HSE06 hybrid DFT run on ullmannite-type NiSbSe, r2SCAN structure finished: ρ₀ × λ, isotropic constant electron mean free path = 24.2 ×10⁻¹⁶ Ω m²
optB88-vdW//rev-vdW-DF2 run on elementary step CH₂C(O)CHCHCHC* + * → CH₂C(O)CCHCHC* + H* on Rh(211) (remark: not checked against measurements) finished: reaction energy at infinite separation of the adsorbed species = -0.20 eV